Calculated properties

crystal; system; functional; remark; net spin polarization N↑ − N↓ in charge state +1 [Bohr magnetons]; minimum bond length at the N atom (N–Si bond), charge state +1 [Å]; IAO charge on the nitrogen atom (q = +1) [e]
N_C defect near the polar-face SiO2/4H-SiC interface; site bound to 4 Si in 4H-SiC, 1.5 Å from interface 1, where its (0001) silicon face meets SiO2; HSE06; one site in one model; 0.00; 1.883; -0.93